Simulation summary

compound, system, method, remark, C_Q(⁶⁷Zn) [MHz]
glassy InGaZnO4, "Zn atom (bonded to 5 O at 2.04 to 2.20 Å), defect-free, quenched sample 5", HSE06 on r2SCAN geometries, such values missed their lab check; a learned potential made the glass, 11.1